ordered In0.75Ga0.25Se0.5S0.5 [Pm], isolated sheet, 2 layers by r²SCAN+D3(BJ) (remark: doubtful) -> electron affinity 4.62 eV
FeY8Sb3Te4 [R-3m] by SevenNet-l3i5 (machine-learned potential) -> formation energy -1.11 eV/atom
Mo4TaSe10 [P1], isolated sheet, 1 layer by r²SCAN+D3(BJ) -> density of states within about 0.2 eV of the Fermi level 0.400 states/eV per atom
ScGaIn2O6 [P1] by r²SCAN -> lattice constant a 3.273 Å, lattice constant b 6.673 Å, lattice constant c 6.302 Å, density 5.651 g/cm³, mean distance to the nearest neighbour 1.973 Å, mean distance from Sc to its 6 nearest neighbours 2.132 Å